First-principles data

Compound; Space group; System; Theory; Remark; Result
baddeleyite-type HfO2; -; Cr_Hf defect, charge -2, spin 2, about C1 symmetry, nucleus: Cr with 4 O at 1.98 to 2.13 Å, part of the defect and with the most spin; HSE06; not checked against measurements; "⁵³Cr quadrupolar coupling constant C_Q -11.5 MHz; asymmetry parameter η 0.06"
diamond cubic Si; -; Cr_Si defect, charge 0, spin 1, about Td symmetry, nucleus: Cr with 4 Si at 2.44 to 2.45 Å, part of the defect and with the most spin; r²SCAN on HSE06 geometries; "not checked against measurements; may be spin-contaminated"; ⁵³Cr quadrupolar coupling constant C_Q 0.00 MHz
monoclinic InGaZnO4; P2/m, #10; Cr_Ga defect, Ga and Zn ordered in rows, charge +1, spin 1, about Cs symmetry, nucleus: Cr with 5 O at 1.75 to 2.09 Å, part of the defect and with the most spin; r²SCAN on HSE06 geometries; not checked against measurements; ⁵³Cr quadrupolar coupling constant C_Q 28.1 MHz